[CHGNet 0.3.0 (machine-learned potential)] NiFe (Cccm), (001) surface, 6.2 Å film: surface energy σ = 1.63 J m⁻²
[GGA-PBEsol] PtPdSi2 (platinum palladium silicide) (Pmn21), (100) slab, film thickness 5.3 Å: surface energy σ = 1.67 J m⁻²
[GGA-PBEsol] CdCoF4 (cadmium cobalt fluoride) (Cmmm), (010) slab, film thickness 13.9 Å: surface energy σ = 0.44 J m⁻²
[SevenNet-0 (machine-learned potential)] MoCr2Ge6 (molybdenum chromium germanide) (C222), (001) slab, film thickness 6.7 Å: surface energy σ = 0.96 J m⁻²
[WC] Ga2Al2P3As (Cm), (010) slab, film thickness 9.8 Å (remark: doubtful: it includes the strain energy of another functional's geometry): surface energy σ = 0.81 J m⁻²
[r2SCAN meta-GGA] Cd2SeTe (Pmn21), (100) slab, film thickness 4.4 Å: surface energy σ = 0.24 J m⁻²
[PET-OMAD-S (machine-learned potential)] AlB3N4 (P3m1), (11-20) slab, film thickness 4.1 Å: surface energy σ = 1.59 J m⁻²
[EAM (force field)] L12 Ag3Mg (Pm-3m), (111) surface, 4.8 Å film: surface energy σ = 0.74 J m⁻²
[GGA-PBEsol] HgZnO2 (mercury zinc oxide) (P3m1), (11-20) slab, film thickness 6.7 Å: surface energy σ = 0.37 J m⁻²
[GGA-PBE] PbSiO4 (Pmn21), (100) slab, film thickness 9.0 Å (remark: doubtful: it includes the strain energy of another functional's geometry): surface energy σ = -0.31 J m⁻²
[GGA-PBE] Al4GeO8 (C2/m), (001) slab, film thickness 7.6 Å: surface energy σ = 1.28 J m⁻²
[rSCAN] Ti2SiGe (Pmn21), (100) surface, 9.2 Å film (remark: doubtful: it includes the strain energy of another functional's geometry): surface energy σ = 1.74 J m⁻²
[r2SCAN meta-GGA] Hf3Sb2S3 (P-62m), (10-11) slab, film thickness 10.0 Å (remark: doubtful: it includes the strain energy of another functional's geometry): surface energy σ = 0.54 J m⁻²
[PET-OMat-S (machine-learned potential)] VRh2Sn (I4/mmm), (100) surface, 8.0 Å film: surface energy σ = 1.73 J m⁻²
[GGA-PBE] Pb6S5Se (C2/m), (100) slab, film thickness 19.2 Å: surface energy σ = 0.36 J m⁻²
[PET-OMat-S (machine-learned potential)] Si2GeN4 (P21/m), (010) slab, film thickness 7.5 Å: surface energy σ = 2.41 J m⁻²